- RhSiTe₃ (No. 148), absolute temperature 300 K: r2SCAN+rVV10 grain-interior phonon thermal conductivity parallel to a at 100 nm grain size 8.8 W/m-K, κ_L along b in a single 100 nm grain 8.8 W/m-K, phonon thermal conductivity in the c direction inside one 100 nm grain 0.62 W/m-K
- wurtzite BP (P63mc), electrons: r2SCAN + SOC absolute Seebeck coefficient S(T = 600 K) at doping level N = 1e+18 cm⁻³ -550 uV/K, absolute Seebeck coefficient S(T = 600 K) at doping level N = 1e+19 cm⁻³ -356 uV/K, absolute Seebeck coefficient S(T = 600 K) at doping level N = 1e+20 cm⁻³ -194 uV/K, absolute Seebeck coefficient S(T = 600 K) at doping level N = 1e+21 cm⁻³ -86 uV/K
- Ba₂Ru₃O₁₀ (No. 12): r2SCAN heat of formation -1.70 eV/atom
- clinopyroxene CaCoSi₂O₆: r2SCAN+U 1D u_rms(Ca) at 0 K 0.049 angstrom, 1D u_rms(Co) at 0 K 0.040 angstrom, 1D u_rms(Si) at 0 K 0.040 angstrom, 1D u_rms(O) at 0 K 0.055 angstrom
- CuZn₂AlS₄ (No. 121): r2SCAN 1D u_rms(Cu) at 298 K 0.119 angstrom, 1D u_rms(Zn) at 298 K 0.101 angstrom, 1D u_rms(Al) at 298 K 0.087 angstrom, 1D u_rms(S) at 298 K 0.088 angstrom
- anti-Ruddlesden-Popper Ba₄Sb₂O, electrons: HSE06 + SOC maximum power factor divided by relaxation time at 900 K with a Seebeck coefficient magnitude of at least 100 μV/K 11 ×10¹⁰ W/(m K² s)
- Y₃CuSnS₇ (No. 173): r2SCAN (remark: signs depend on the cell's orientation) d33 (SHG) 5.08 pm/V, d31 (SHG) 2.97 pm/V
- Mg₂Sn₃O₈ (No. 12), absolute temperature 600 K: r2SCAN lattice thermal conductivity κ_L in the a direction 4.0 W/m-K, lattice contribution to the b-axis thermal conductivity 5.9 W/m-K, lattice thermal conductivity along [001] 7.8 W/m-K
- CdInPS (R3m): r2SCAN+rVV10 direction-averaged coefficient of linear thermal expansion (CLTE) at 300 K 4.4 ×10⁻⁶ K⁻¹, mean coefficient of linear thermal expansion from 300 to 1000 K 5.1 ×10⁻⁶ K⁻¹, direction-averaged linear thermal expansivity at 300 K from a full quasi-harmonic calculation 4.5 ×10⁻⁶ K⁻¹, Gruneisen constant at 300 K 0.58, thermal pressure slope α_V·K_T at 300 K 0.86 MPa/K, zero-point volume expansion 0.40 % of volume
- FePdSbO₆ (No. 163), absolute temperature 300 K: r2SCAN+U cubic anharmonic force as a percentage of the harmonic force at classical thermal displacements 13, percent of heat-carrying phonon scattering due to four-phonon processes 4, coherence contribution to lattice thermal conductivity in percent 3
- BaAu₂SnS₄ (No. 23), absolute temperature 600 K: r2SCAN+rVV10 grain-interior phonon thermal conductivity parallel to a at 100 nm grain size 0.77 W/m-K, κ_L along b in a single 100 nm grain 0.32 W/m-K, phonon thermal conductivity in the c direction inside one 100 nm grain 0.52 W/m-K
- TlSbP₂S₆ (No. 4), absolute temperature 300 K: r2SCAN+rVV10 50% quantile of the κ_L-weighted phonon frequency distribution 20 cm^-1, 90% quantile of the κ_L-weighted phonon frequency distribution 54 cm^-1